Calculated properties

At the HSE06 on r2SCAN geometries level, an O atom (neighbours Zn at 1.95 Å (which has 4 O), Zn at 2.00 Å (4 O), In at 2.20 Å (4 O), In at 2.23 Å (6 O); 3.61 Å from the defect) at an O vacancy (charge +1; the missing O was bonded to 2 In and 2 Zn; nearest metals In at 1.8 Å, Zn at 2.0 Å, In at 2.6 Å, Zn at 3.0 Å and Zn at 3.0 Å) in amorphous In-Zn oxide (In:Zn = 1:2) (remark: not checked against measurements; a learned potential made the glass; this form is never the stable one in HSE06) shows an isotropic ¹⁷O hyperfine coupling of -37.7 MHz, a principal ¹⁷O hyperfine value (smallest in size) of -24.0 MHz, a principal ¹⁷O hyperfine value (middle in size) of -24.2 MHz and a principal ¹⁷O hyperfine value (largest in size) of -64.8 MHz.